First-principles data

LDA gives NiSnSb2 (11-20) (R3m) (thickness t = 6.3 Å) a workfunction of 4.69 eV.
optB88-vdW gives HfMo2Si6 (0 0 1) (C222) (thickness t = 19.5 Å) a workfunction of 4.48 eV.
PBEsol gives the (0 1 0) surface plane of platinum digermanide (PtGe2) (Pnnm) (thickness t = 6.2 Å) a workfunction of 4.67 eV.
AM05 gives the (110) surface of Mn3Zn2Al (P4/mmm) (3.9 Å film) a workfunction of 3.89 eV.
r²SCAN predicts that Ru4Cu3Al3 (1 0 0) (C2/m) (thickness t = 14.5 Å) has a workfunction of 4.02 eV.
PW91 predicts that CsCl-type YCu (1 1 0) (thickness t = 14.5 Å) has a workfunction of 2.65 eV.
r²SCAN predicts that a (101)-cut slab of RuNiSi4 (parent-cubic {111} orientation, with a thickness of about 13 Å) has a workfunction of 5.14 eV.
PBE+D3 predicts that InGa2PSb2 (0 1 0) (Imm2) (thickness t = 6.4 Å) has a workfunction of 4.38 eV.
LDA gives a sheet of MoReS3Se (Pmn21) (2 layers) (remark: doubtful) a workfunction of 4.41 eV.
Measurements on the (10-10) surface of Ru (P63/mmc) find a work function of 4.6 eV (single crystal, (10-10) face, recommended from several methods). PBE predicts that the (10-10) surface of hcp Ru (P63/mmc) (9.3 Å film) has a workfunction of 4.77 eV.
rev-vdW-DF2 gives a sheet of WHfSe4 (Cm) (2 layers) a workfunction of 5.76 eV.
PBEsol gives B20 manganese silicide (0 0 1) (thickness t = 9.0 Å) a workfunction of 4.36 eV.
revPBE+D3(BJ) gives delafossite copper indium oxide (10-10) (thickness t = 6.8 Å) a workfunction of 5.61 eV.
PBE gives ordered Hf0.5Ti0.5Si2 (0 1 0) (Amm2) (thickness t = 3.6 Å) a workfunction of 4.67 eV.
PBEsol predicts that FeCoTe2 (1 0 0) (Imm2) (thickness t = 3.9 Å) (remark: doubtful) has a workfunction of 4.38 eV.
PBEsol gives a (001)-cut slab of Au4Ag (parent-cubic {110} orientation, thickness of about 7 Å, with replacement of the outermost gold by platinum) a workfunction of 5.33 eV.